V_O with 2 added F near the a-HfO$_2$/a-SiO$_2$ interface (1.5 Å into the amorphous SiO2 from interface 1) was studied in r²SCAN (remark: one site in one model; not checked against measurements), where its E$_B$ (positive = exothermic binding) from 2 atomic F, same charge 0 on both sides of the reaction equals 11.63 eV, its total binding energy with respect to 2 isolated F atoms (positive = stable), Fermi level at the a-HfO$_2$ valence band edge equals 6.35 eV, its energy released on binding 2 free F atoms, for E$_F$ at mid-gap of amorphous HfO$_2$ equals 10.79 eV and its −ΔE for the capture of 2 free F atoms, E$_F$ at the CBM of a-HfO$_2$ equals 11.63 eV.

a complex of one oxygen vacancy and 2 fluorine atoms near the interface of amorphous Al$_2$O$_3$ with the β-Ga$_2$O$_3$(-201) substrate (1.1 Å into the β-Ga2O3 from interface 1) was studied in HSE (remark: one site in one model; includes a wider rearrangement of the stack; not checked against measurements), where its E$_B$ (positive = exothermic binding) from 2 atomic F, same charge +2 on both sides of the reaction equals 6.65 eV, its binding energy (positive if bound) relative to 2 free F atoms (Fermi level at the VBM of β-Ga2O3) equals 6.65 eV and its binding energy (positive if bound) relative to 2 free F atoms (Fermi level at mid-gap of β-Ga2O3) equals 6.65 eV.

Within HISS, a (V_S + 2F) defect near the interface of amorphous HfO$_2$ with a WS$_2$ monolayer (1.5 Å into the monolayer WS2 from interface 1) (remark: one site in one model; includes a wider rearrangement of the stack; not checked against measurements) is found to have an E$_B$ (positive = exothermic binding) from 2 atomic F, same charge 0 on both sides of the reaction of 7.03 eV, an E$_B$ (positive = exothermic binding) from 2 atomic F, same charge -1 on both sides of the reaction of 7.15 eV, an E$_B$ (positive = exothermic binding) from 2 atomic F, same charge -2 on both sides of the reaction of 7.30 eV, a binding energy (positive if bound) relative to 2 free F atoms (Fermi level at the VBM of monolayer WS2) of 7.91 eV, a binding energy (positive if bound) relative to 2 free F atoms (Fermi level at mid-gap of monolayer WS2) of 7.03 eV and a binding energy (positive if bound) relative to 2 free F atoms (Fermi level at the CBM of monolayer WS2) of 7.19 eV.

Within HISS, an O vacancy decorated with 2 F atoms in the interfacial region of SiO$_2$ on the polar faces of GaN (1.4 Å into the amorphous SiO2 from interface 2, the N face, (000-1), of GaN against SiO2) (remark: one site in one model; not checked against measurements) is found to have an E$_B$ (positive = exothermic binding) from 2 atomic F, same charge 0 on both sides of the reaction of 9.80 eV and an energy gained on binding 2 isolated fluorine atoms, Fermi level at the CBM of GaN of 9.80 eV.